| Compound | Symmetry | Theory | Atomic volume [Å³/atom] |
|---|---|---|---|
| Cr2Rh3 | I4/mmm | r²SCAN | 12.8 |